Computed values

formula & symmetry & system & functional & remark & result \\
\hline
4H-SiC & P63mc & Ti on Si's site next to interstitial O, 4H polytype, charge 0, Cs symmetry & DFT-r2SCAN & the structure may be metastable in r2SCAN & bond length O-C (at the defect) 1.402 Å; net spin moment 0 μB \\
gaseous Te(SiMe3)F & - & name: fluoro(trimethylsilyl)tellurium & binary-encounter-Bethe (BEB) theory on Hartree-Fock orbitals with an ωB97M-V threshold & not checked against measurements & total electron-impact ionization cross section at 70 eV 17.2 Å²; total electron-impact ionization cross section at 100 eV 16.5 Å²; total electron-impact ionization cross section at 200 eV 12.9 Å²; total electron-impact ionization cross section at 500 eV 7.48 Å²; total electron-impact ionization cross section at 1000 eV 4.51 Å² \\
ZnO (P63mc) with Mg on 1.39% of the Zn sites (5.9×10²⁰ cm⁻³) & - & periodic array of neutral dopants, at the undoped r2SCAN lattice, no spin-orbit coupling & DFT-r2SCAN & the same calculation in HSE06 missed its lab check & computed change in the band gap on doping (between the host-like band edges) 0.034 eV \\
Si2N2O & Cmc21 & Sn on Si's site, net spin 0 μB at charge 0 and 1 μB at charge -1 & DD-r²SCAN & one charge is never the lowest (negative U); such values missed their lab check & vertical emission energy if radiative (electron capture at charge 0) 0.27 eV; vertical photoionization energy (electron release from charge -1) 3.95 eV; vertical emission energy if radiative (hole capture at charge -1) 4.09 eV; vertical photoionization energy (hole release from charge 0) 7.78 eV \\
adsorbed Ni atom on Al-terminated NiAl(111) (CsCl type) & - & lowest-energy termination, no surface reconstruction & r²SCAN + transition-state theory with r²SCAN vibrations & this method missed its lab check on pure metals' adatoms; this ideal face wouldn't be stable in equilibrium & log10 of the defect's own diffusion coefficient in cm²/s at 300 °C -15.6 \\
a-InGaZnO$_{4}$ (low density, 5.24 g/cc) & - & O atom (neighbours Zn at 1.96 Å (which has 4 O), Zn at 2.08 Å (4 O), Zn at 2.11 Å (4 O), In at 2.14 Å (5 O)), quenched, defect-free, sample ID 4, 1 eV broadening applied, energy calibrant: measured ZnO peak & LAK with a full core hole on r²SCAN geometries & such values missed their lab check; a learned potential made the glass & onset of the O K-edge absorption (where the cross-section reaches 0.25 Mb) 531.60 eV; centroid of the O K-edge absorption (over 528 to 548 eV) 538.17 eV; peak energy of the O K-edge absorption (1st of 2 peaks) 533.9 eV; peak energy of the O K-edge absorption (2nd of 2 peaks) 544.1 eV \\
isolated neutral Mn–La diatomic system & - & energetically most favorable electronic state identified & scalar-relativistic r²SCAN & - & highest occupied orbital energy (0.7 Å apart) -2.57 eV; highest occupied orbital energy (0.8 Å apart) -3.75 eV; highest occupied orbital energy (0.9 Å apart) -3.60 eV; highest occupied orbital energy (1 Å apart) -3.48 eV; highest occupied orbital energy (1.1 Å apart) -3.94 eV; highest occupied orbital energy (1.2 Å apart) -3.79 eV \\
gas-phase ion-pair formation e⁻ + ZrCl3(NHtBu) → ZrCl2(NHtBu)⁺ (rearranged) + Cl⁻ + e⁻ & - & - & r²SCAN-D4//ωB97X-D3(BJ) & not checked against measurements & thermochemical threshold energy at 0 K 8.01 eV \\
CO on Ru(0001) & - & - & detailed balance with unit sticking on RPBE//rev-vdW-DF2 & the same calculation in rev-vdW-DF2 missed its lab check on binding energies & log10 of the desorption rate constant in s⁻¹ (200 °C) -1.2; log10 of the desorption rate constant in s⁻¹ (300 °C) 1.7; log10 of the desorption rate constant in s⁻¹ (400 °C) 3.7 \\
N$_{2}$H$_{4}$ on Mo(110) & - & - & optB88-vdW//rev-vdW-DF2 & the same calculation in rev-vdW-DF2 missed its lab check & adsorption energy (negative if bound) -1.71 eV; formation energy (against NH3(g) and H2(g)) 0.17 eV \\
reaction C2H6* → 2 CH3* on Al-terminated γ-TiAl(110) & - & - & RPBE//rev-vdW-DF2 & not checked against measurements & reaction energy (each species adsorbed separately) 0.71 eV \\
amorphous WO3 with 4.1 OH per nm² (a model of tungsten's native oxide) & - & reaction Hf(NMe2)4 → HfC8H24N4(H2)* (in which the surface's O-H bond parts, with what it took from the surface in brackets; Hf(NMe2)4 = tetrakis(dimethylamido)hafnium) at a full inhibitor layer of (dimethylamino)trimethylsilane (bound by SiMe3(NMe2) + H* → SiC3H9* + C2H7N; 2.7 per nm²), 1.46 nm² cell, gas at 10 Pa & transition-state theory on r²SCAN+rVV10 & not checked against measurements; a higher saddle may lie on the way; from a constrained structure, not a true saddle; one patch of a glass that a learned potential made; with estimated vibrations & log10 of the prefactor of the reaction from the adsorbed state in s⁻¹ (250 °C) 9.6; log10 of the rate constant of the reaction from the adsorbed state in s⁻¹ (250 °C) -18.4 \\
Σ83 (735)[11-2] symmetric tilt grain boundary in rock-salt TiN & - & - & PBEsol + Landauer transport & the same calculation in r2SCAN missed its lab check on pure metals' clean boundaries & specific resistance 1.15 fΩ m²; mean electron reflection probability 59.8 %; Landauer conductance per area 0.5189 ×10¹⁵ S/m² \\
c-CH$_{2}$CH$_{2}$CH$_{2}$CHCH/Cu(111) & - & - & detailed balance with unit sticking on rev-vdW-DF2 & this method missed its lab check on binding energies & log10 of the desorption rate constant in s⁻¹ (200 °C) 10.7; log10 of the desorption rate constant in s⁻¹ (300 °C) 11.7; log10 of the desorption rate constant in s⁻¹ (400 °C) 12.3 \\
zinc-blende GeSi & - & B at an interstitial site (B$_\text{i}$), chemically ordered alloy, total spin moment of 1 μ_B in the 0 charge state and 0 μ_B in the -1 charge state, with the 0 state in a metastable geometry & DFT-r2SCAN & one charge is never the lowest (negative U); from an extrapolated curve; such values missed their lab check & relaxation energy (charge 0, from the geometry of charge -1) 0.23 eV; Huang Rhys factor (charge 0, from the geometry of charge -1) 21 \\
gaseous CBr2 & - & name: dibromomethylene & binary-encounter-Bethe (BEB) theory on Hartree-Fock orbitals with an ωB97M-V threshold & not checked against measurements & peak total electron-impact ionization cross section 9.54 Å²; electron energy at the peak of the ionization cross section 65 eV \\
Pca2_1 Hf$_{0.5}$Zr$_{0.5}$O$_{2}$ (100) slab in vacuum (6 cation layers) & - & c-axis polarization, alternating hafnium and zirconium planes, H$_{2}$O uptake of 1 per 26 Å² per side & r²SCAN+rVV10 & not checked against measurements & polar displacement in the film's middle as a share of the bulk's (along the bulk's direction) 94 %; polar displacement of the cations relative to the anions in the film's middle (in-plane magnitude) 0.271 Å; polar displacement of the cations relative to the anions in the film's middle (toward the positive face) 0.006 Å \\
the Σ29 (423)[11-2] symmetric tilt grain boundary in fluorite NiSi2 & - & - & r²SCAN + Landauer transport & this method missed its lab check on pure metals' clean boundaries & specific resistance 3.28 fΩ m²; mean electron reflection probability 64.9 %; Landauer conductance per area 0.1977 ×10¹⁵ S/m² \\
SiH$_{3}$Cl(ads) on Mo$_{5}$Si$_{3}$(110) with Si termination & - & - & detailed balance with unit sticking on rev-vdW-DF2 & this method missed its lab check on binding energies & log10 of the desorption rate constant in s⁻¹ (200 °C) 2.8; log10 of the desorption rate constant in s⁻¹ (300 °C) 5.2; log10 of the desorption rate constant in s⁻¹ (400 °C) 6.8 \\
amorphous multicomponent oxide with In, Ga and Zn cations in a mole ratio of 5:1:6 & - & O atom (bonded to 1 In and 3 Zn; 2.83 Å from the defect) at an O vacancy holding one H (charge -1; as H on metal; the missing O was bonded to 2 In and 2 Zn; nearest metals In at 1.6 Å, In at 1.9 Å, In at 2.5 Å, Zn at 2.5 Å and Zn at 2.8 Å) & DFT-r2SCAN & such values missed their lab check; a learned potential made the glass; it may ionize in a larger cell; metals trap two of the electrons, and in HSE06 such forms are almost never as stable as charge +1; includes a lasting rearrangement of the glass & quadrupole coupling C_Q of ¹⁷O 1.50 MHz; field-gradient asymmetry η 0.72 \\
amorphous In-Ga oxide (In:Ga = 1:1) & - & Ga atom (bonded to 5 O; 2.70 Å from the defect) at interstitial H (charge -1; as a hydroxyl; nearest metals Ga at 2.4 Å, Ga at 2.5 Å, In at 2.7 Å, In at 2.7 Å and Ga at 2.7 Å) & HSE06 on r²SCAN geometries & such values missed their lab check; a learned potential made the glass; metals trap two of the electrons, and in HSE06 such forms are almost never as stable as charge +1; includes a lasting rearrangement of the glass & quadrupole coupling C_Q of ⁷¹Ga -15.4 MHz \\
one added water molecule (whole or as two hydroxyls) in amorphous In-Ga-Zn oxide (In:Ga:Zn = 1:2:1) & - & mean over sites beside voids, Fermi level at the conduction band minimum, against water vapour & DD-PBE0 & a learned potential made the glass; not checked against measurements, and a related check on crystals missed; without dispersion & formation energy (charge 0, as two hydroxyls) -0.96 eV; formation energy (charge 0, as a whole molecule) -0.43 eV \\
wurtzite zinc oxide & P6$_{3}$mc & zinc–oxygen divacancy (Va$_\text{Zn}$–Va$_\text{O}$), charge +2, spin 1, about Cs symmetry, nucleus: Zn with 4 O at 1.94 to 2.01 Å, 2.01 Å from the atom with the most spin, mean of 2 alike, the lower in isotropic coupling's size of 2 such & DFT-HSE06 & the isotropic part lacks core polarization & principal ⁶⁷Zn hyperfine value (smallest in size) -8.14 MHz; principal ⁶⁷Zn hyperfine value (middle in size) -8.84 MHz; principal ⁶⁷Zn hyperfine value (largest in size) -11.3 MHz \\
gas-phase dissociation Cu(nacnac)(NH3) → Cu(nacnac) + NH3 & - & nacnac: N,N'-dimethyl-2,4-pentanediiminato & B2GP-PLYP-D3(BJ)//ωB97X-D3(BJ) & not checked against measurements & bond dissociation energy at 0 K 0.72 eV \\
C in place of one Si atom 3.1 Å below the Ni-terminated δ-Ni2Si(100) surface & - & axes b < a < c & BEEF-vdW on rescaled rev-vdW-DF2 geometries & the same calculation in rev-vdW-DF2 missed its lab check on pure metals; the clean slab may be magnetic & substitution energy (C taken from gaseous CH4 minus 2 H2, Si returned to solid Si) 4.45 eV \\
HCl adsorbed on the clean TaC(100) surface & - & coverage 0.78 per nm², reacted: split into Cl (on Ta) and H (on Ta), 1 Cl-H bond opened & rev-vdW-DF2 & the same calculation in r2SCAN+rVV10 missed its lab check; other products may be lower & reactive adsorption energy from the gas (negative if exothermic) -1.58 eV \\
gaseous SbH2(NH2) & - & name: amidodihydridoantimony & ωB97X-D3(BJ) & - & zero-point energy 1.076 eV; lowest harmonic wavenumber 244 cm-1; highest harmonic wavenumber 3662 cm-1 \\
amorphous SiO2 with 4.1 F per nm² & - & etch step (*O)2SiF2 + CH3F(g) → (*O)SiF3 + *OCH3 (CH3F breaking the Si-O back bond), at the Si that starts bonded to F at 1.56, F at 1.58, O at 1.60 and O at 1.61 Å, whose 1.61 Å bond breaks, 1.45 nm² cell & transition-state theory on RPBE//r²SCAN+rVV10 & r2SCAN+rVV10 missed its lab check on barriers; one patch of a glass that a learned potential made; one site of one small amorphous model; the surface is metastable, as it has a lower form & log10 of the rate of crossing the barrier in s⁻¹ (from the gas at 1 Torr, per free site, 25 °C) -45.8; log10 of the rate of crossing the barrier in s⁻¹ (from the gas at 1 Torr, per free site, 250 °C) -25.3; log10 of the rate of crossing the barrier in s⁻¹ (from the gas at 1 Torr, per free site, 600 °C) -14.1 \\
polar orthorhombic (Pca21) HfO2 with Ca on 3.12% of the cation sites and compensating vacancies on 1.56% of the O sites & - & (111) film at -2% biaxial strain, one quasi-random Hf31CaO63 cell, lowest unconstrained path found for polarization reversal in 32 formula units & DFT (LDA) & not checked against measurements & switching barrier 29.1 meV per formula unit \\
gas-phase dissociative ionization e⁻ + ZnEt2(OH2) → ZnEt(OH2) + C2H5⁺ + 2 e⁻ & - & - & ωB97M-V//ωB97X-D3(BJ) & not checked against measurements & thermochemical threshold energy at 0 K 10.92 eV \\
amorphous TaC with one added Sn atom & - & largest-void insertion with ionic relaxation, mean of the per-site values & PBEsol on r²SCAN geometries & not checked against measurements; a learned potential made the glass; the glass settled further at some sites & solution energy (against bulk Sn) 0.92 eV \\
β-Si3N4(0001) with 6.0 NH2 and 6.0 NH per nm² & - & C atom (in C4H14N3Ti; bonded to 3 H and N; one of 4 alike) of the adsorbed product of the step N-Ti(NMe2)3* + NH3 → N-Ti(NH2)(NMe2)2* + HNMe2 (earlier: Ti(NMe2)4 binds at N-H and loses NMe2 as HNMe2), coverage 0.67 per nm² & PBEsol ΔSCF on r²SCAN+rVV10 geometries & not checked against measurements; the product may have lower forms & core-level C 1s binding-energy shift (relative to C bonded to 3 H and N in gaseous Ti(NMe2)4) -1.08 eV \\